- sinoite (N2OSi2), Ru_Si: r2SCAN (remark: this charge state isn't settled) Bader charge on Ru for defect charge state q = +2 1.82 e, Bader charge on Ru for defect charge state q = -2 0.83 e